DFT results

LiBe<sub>2</sub>(BO<sub>3</sub>)Cl<sub>2</sub> [C2] by r2SCAN+rVV10 -> incompressibility 50 GPa
LiNi<sub>2</sub>Al [Fm-3m] by r²SCAN -> incompressibility 130 GPa
Ho<sub>5</sub>Th<sub>3</sub>S<sub>6</sub> [R-3m] by r²SCAN -> incompressibility 96 GPa
LiOs<sub>2</sub>B [P6<sub>3</sub>/mmc] by r²SCAN -> incompressibility 150 GPa